{"compound": "tetragonal FeCuAl", "space_group": "P4/nmm", "method": "GGA-PBEsol", "elastic constant C13 [GPa]": 129.7, "elastic constant C33 [GPa]": 217.5, "elastic constant C44 [GPa]": 118.0, "maximum atom-resolved spin moment [μB]": 1.947, "polycrystalline Poisson's ratio ν (Hill average)": 0.297}
{"compound": "BiSbTe3", "space_group": "Pmn21", "system": "Sn substituting for Bi (6-fold site), 1 in 8", "method": "r2SCAN+D3(BJ)", "lattice parameter along the a axis [angstrom]": 4.280, "b lattice parameter [angstrom]": 13.18, "lattice constant c [angstrom]": 12.10, "mean distance between the dopant and its 6 nearest neighbours [angstrom]": 3.154, "volume change per atom [%]": -0.499}